Calculated properties

We ran DFT-PBEsol on the (100) surface of PtPd3Ni4 [I4/mmm] (9.4 Å film) and found that its workfunction is 5.2 eV.

We ran PBEsol+D3(BJ) on SnIn4Mg4(001) surface [I4/mmm] (8.8 Å film) and found that its workfunction is 3.9 eV.